Calculated properties

When the gas-phase DI channel e⁻ + InH₃ → 2e⁻ + InH₂⁺ + H is calculated with r2SCAN-D4//ωB97X-D3(BJ) (remark: not checked against measurements), the thermochemical onset at 0 K is 9.72 eV.

When tetragonal NiHf₄P (P4/mcc) (r2SCAN structure) is calculated with HSE06 + Boltzmann transport with a constant mean free path (remark: not checked against measurements), the three-axis-averaged transverse orbital Δρ/ρ(0) at Bℓ = 100 T nm (ℓ the mean free path) is 4.3 %, the three-axis-averaged transverse orbital Δρ/ρ(0) at Bℓ = 1000 T nm (ℓ the mean free path) is 110 %, the three-axis-averaged longitudinal orbital magnetoresistance at Bλ = 100 T·nm is 1.7 % and the three-axis-averaged longitudinal orbital magnetoresistance at Bλ = 1000 T·nm is 27 %.

When Mn on Ga's site in InGaZnO4 (P2/m) (Ga and Zn ordered in rows, charge +2, spin 1, about Cs symmetry, nucleus: Ga with 5 O at 1.85 to 2.09 Å, 3.35 Å from the atom with the most spin, mean of 2 alike) is calculated with DD-PBE0 on HSE06 geometries (remark: the isotropic part lacks core polarization), the gallium-69 contact hyperfine constant is 12.8 MHz and the dipolar hyperfine coupling T(⁶⁹Ga) (A∥ = A_iso + 2T) is 0.54 MHz.

When Ge at the Zr position (Ge_Zr) in monoclinic ZrHfO₄ (P2₁) (an ordered alloy, with the pure elements as reservoirs) is calculated with rev-vdW-DF2 with HSE06 band edges (remark: not checked against measurements), the midgap formation energy is 6.68 eV and the preferred defect charge q with the electron chemical potential at mid-gap is 0.00 e.

We ran RPBE//rev-vdW-DF2 on COOH* dissociation into CO* and OH* on the Al/Ni-terminated NiAl(110) surface and found that its reaction barrier measured from the adsorbed reactant is 0.55 eV.

We ran PBE0-D3(BJ)//ωB97X-D3(BJ) on the gas-phase dissociative electron attachment e⁻ + Ga(NMe2)3 → Ga(NMe2)2⁻ + NMe2 (remark: not checked against measurements) and found that its thermochemical onset at 0 K is 1.44 eV.

When the gas-phase dissociative electron attachment e⁻ + B(SiCl3)Cl2 → B(SiCl3)Cl⁻ + Cl is calculated with B2GP-PLYP-D3(BJ)//ωB97X-D3(BJ) (remark: not checked against measurements; a ground state's spin is unsure), the thermochemical onset at 0 K is 3.30 eV.

When a Zn atom (bonded to 4 O; 3.75 Å from the defect) at interstitial H (charge -1; as a hydroxyl; nearest metals Zn at 2.4 Å, Zn at 2.7 Å, In at 2.7 Å, In at 2.7 Å and In at 2.8 Å) in amorphous In-Ga-Zn-O (In:Ga:Zn = 1:3:6) is calculated with r2SCAN (remark: such values missed their lab check; a learned potential made the glass; metals trap two of the electrons, and in HSE06 such forms are almost never as stable as charge +1; includes a lasting rearrangement of the glass), the QCC C_Q for Zn-67 is -24.5 MHz and the quadrupolar asymmetry is 0.33.

When the decomposition of H₂O* to OH* + H* over silicon-terminated tetragonal MoSi₂(112) with preadsorbed oxygen (14.5 atoms/nm²) (1.24 nm² cell) is calculated with rev-vdW-DF2 (remark: not checked against measurements; the surface itself rearranges; the layer rearranges into a lower form than its reference; the layer has a lower arrangement that the search missed; may include a further rebuilding of the surface), the reaction energy E_rxn, non-interacting separate adsorbates is -0.32 eV.

We ran PBE0-D3(BJ)//ωB97X-D3(BJ) on the reaction CHF₂I(g) → CHFI(g) + F(g) (remark: not checked against measurements) and found that its BDE at 0 K is 4.84 eV.

We ran ωB97X-D3(BJ) on gaseous SiMe3(OPh) (name: trimethyl(phenoxy)silane) and found that its stockholder (Hirshfeld) charge on Si is 0.44 e, its Hirshfeld charge per methyl ligand is -0.09 e and its Hirshfeld charge on the phenoxo ligand is -0.19 e.

We ran ωB97X-D3(BJ) on the gas-phase oxidative addition MoCp(CO)(NO) + NH3 → MoH(NH2)Cp(CO)(NO) and found that its q_Hirshfeld(Mo) in the product is 0.48 e.